Simulation summary

We ran LDA on a bilayer of α-In2Se3-type Ga2S3 (fourfold side up) on α-In2Se3-type Ga2S3 (fourfold side down) midway between AbBcA BcAaB and AbBcA CaBbC stacking (sites lettered from the bottom, anions in capitals) (remark: not checked against measurements) and found that its energy relative to AbBcA BcAaB stacking is 20.04 meV per unit cell and its interlayer separation measured between the facing planes of atoms is 3.101 angstrom.